formula, system, theory, remark, "vacancy-assisted diffusion activation energy measured from the Hf self-diffusion value (difference of migration barriers, less the binding to the vacancy) [eV]"
Ru on Hf's site in amorphous Hf41Si11N48, mean over sites, r2SCAN, not checked against measurements; a learned potential made the glass; the electronic state varies in some hops; some hops differ from the host atom's; some hops don't start from their lowest state; sites were chosen for an easy hop of the host's atom, -0.09